* Be4 Mo1 Nb1 (P3̄m1): r2SCAN meta-GGA compression modulus 180 GPa
* Au1 Rb1 S1 (C2/c): r²SCAN+rVV10 compression modulus 12 GPa
* B2 Ce1 Rh3 (P6/mmm): r2SCAN meta-GGA compression modulus 220 GPa
* Pb2 Ta1 (I4/mmm): r2SCAN meta-GGA compression modulus 74 GPa
* Hg2 Se4 Sn1 (Pc): r²SCAN+rVV10 compression modulus 34 GPa
* B2 Fe1 O4 (I4̄): r²SCAN+U compression modulus 187 GPa
* Au1 La1 Pd1 Sn2 (P4/nmm): r2SCAN meta-GGA compression modulus 95 GPa
* NdAlTeO6 (P312): r²SCAN+rVV10 compression modulus 162 GPa
* Al1 Ge2 Yb2 (P4/mbm): r2SCAN meta-GGA compression modulus 70 GPa
* FeAlO3 (R-3): r²SCAN+U compression modulus 233 GPa
* La2Ni6Be11 (R-3m): r2SCAN meta-GGA compression modulus 120 GPa
* Ba1 O6 Sb2 (P3̄1m): r²SCAN+rVV10 compression modulus 100 GPa
* Br6 Cl1 Rb2 Ta1 (Fd3̄m): r2SCAN meta-GGA compression modulus 10 GPa
* Eu2 Ga3 Ge1 (P6/mmm): r2SCAN meta-GGA compression modulus 55 GPa
* Cr1 F3 O3 W1 (R3): r2SCAN meta-GGA compression modulus 31 GPa
* Hf2 Pd1 (I4/mmm): GGA-PBE compression modulus 135 GPa
* Au2 Sb3 (R3̄m): r²SCAN+rVV10 compression modulus 76 GPa
* Bi3 Cl4 Gd1 O4 (Pmm2): r²SCAN+rVV10 compression modulus 61 GPa
* C4 Hf3 Ta1 (Pm3̄m): r2SCAN meta-GGA compression modulus 269 GPa
* AuBe5 (F-43m): r2SCAN meta-GGA compression modulus 145 GPa
* B2 Mg1 O4 (C222₁): r2SCAN meta-GGA compression modulus 167 GPa
* Ba1 Ca1 Pb1 (Pnma): r²SCAN+rVV10 compression modulus 29 GPa
* Pt3 S4 Tl2 (C2/m): r²SCAN+rVV10 compression modulus 44 GPa
* Pd12 Te5 (I4/m): r2SCAN meta-GGA compression modulus 122 GPa
* BaAuP (P-6m2): r2SCAN meta-GGA compression modulus 64 GPa
* KPt2AlO6 (P-31m): r²SCAN+rVV10 compression modulus 68 GPa
* As1 Ge1 Os4 Ti2 (P4/mmm): r2SCAN meta-GGA compression modulus 252 GPa
* Bi2 Cd1 Se4 (C2/m): r²SCAN+rVV10 compression modulus 37 GPa
* F6 Mn1 Ni1 (R3̄): r²SCAN+U compression modulus 40 GPa
* Y2Ni2In (Cmmm): GGA-PBE compression modulus 78 GPa
* Cu3 Gd2 Ni1 (Pmc2₁): GGA-PBE compression modulus 81 GPa
* Be3 Co1 Ti1 (P4/mmm): r2SCAN meta-GGA compression modulus 144 GPa